Simulation summary

| Formula | Symmetry | Case | Theory | Remark | Result |
|---|---|---|---|---|---|
| antipolar orthorhombic (Pbca) ZrO<sub>2</sub> doped with 12.5 cat.% Ga, charge-compensated by oxygen vacancies on 3.12% of the O sites | - | coherent with the (001) plane of the polar phase at +2% biaxial strain, in its own most stable orientation, one SQS supercell (Zr<sub>28</sub>Ga<sub>4</sub>O<sub>62</sub>) | r²SCAN+rVV10 | not checked against measurements | relative energy ΔE (vs. monoclinic film) 67.9 meV per formula unit |
| calcium disilicide | R-3m | vacancy–chlorine defect pair (V<sub>Ca</sub>–Cl<sub>i</sub>) | r2SCAN | not checked against measurements | defect formation energy relative to the lowest-energy Cl site at the Ca-rich limit where a native defect becomes spontaneous 2.79 eV; defect formation energy relative to the lowest-energy Cl site at the Si-rich limit where a native defect becomes spontaneous 0.00 eV; defect formation energy relative to the lowest-energy Cl site, with chemical potentials halfway between their extremes 0.68 eV |
| adsorbate-free Mo (110) facet | - | C atom (bonded to N and 3 C) of intact adsorbed tBuNH2, adsorbed at an areal density of 0.89/nm² | r²SCAN ΔSCF on r²SCAN+rVV10 geometries | its lab check passed, but had no case like this | C 1s core-level binding energy relative to E<sub>F</sub> (calibrated against one experimental peak) 286.69 eV |
| InN (P63mc) with Se on 2.78% of the N sites (8.9×10²⁰ cm⁻³) | - | periodic array of neutral dopants, at the undoped r2SCAN lattice, no spin-orbit coupling | TASK on r²SCAN geometries | the same calculation in HSE06 missed its lab check | computed doping-induced band gap change between the host-like band edges -0.002 eV |
| the gas-phase reaction HfCpCl3 + Si(OH)(OSiH3)3 → Hf(OH)Cl3 + Si(OSiH3)3(cyclo[CHCHCHCHCH]) | - | second reactant: a molecular model of a lone silanol; surface modeled: silica | ωB97X-D3(BJ) | - | ΔS<sub>r</sub>(T = 298 K, P = 1 bar) -14.8 J/(mol K); change in zero-point energy on reaction -5.6 kJ/mol |
| a free-standing (101) film of 8 cation layers cut from non-polar orthorhombic (Pbcn) HfO2 | - | indexed on a 4.9 × 5.7 × 5.2 Å cell, with 2 H2O taken up on each face per 41 Å² cell | PBEsol on r²SCAN+rVV10 geometries | the same calculation in r2SCAN+rVV10 missed its lab check | E<sub>surf</sub> (mean of both faces, relative to the crystal and free H2O at 0 K) 0.29 J m-2 |
| reaction Cu(cyclo[CH2CH2CHCHCH2CHCHCH])(hfac)* → Cu(hfac)* + cyclo[CH2CH2CHCHCH2CHCHCH]* on Al/Cu-terminated θ-CuAl2(101) | - | hfac: hexafluoroacetylacetonate | optB88-vdW//rev-vdW-DF2 | the same calculation in rev-vdW-DF2 missed its lab check; a bond is so stretched that an adsorbate may be little more than its pieces | E<sub>a</sub> from the adsorbed reactant 0.29 eV |
| gaseous MoEtCl | - | name: chloro(ethyl)molybdenum | G0W0@ωB97X-D3(BJ)//ωB97X-D3(BJ) | not checked against measurements | binding energy of occupied level 1, counted from the highest, with levels of like energy grouped 8.0 eV; binding energy of occupied level 2, counted from the highest, with levels of like energy grouped 8.1 eV; binding energy of occupied level 3, counted from the highest, with levels of like energy grouped 8.6 eV; binding energy of occupied level 4, counted from the highest, with levels of like energy grouped 9.7 eV; binding energy of occupied level 5, counted from the highest, with levels of like energy grouped 10.0 eV; binding energy of occupied level 6, counted from the highest, with levels of like energy grouped 10.9 eV |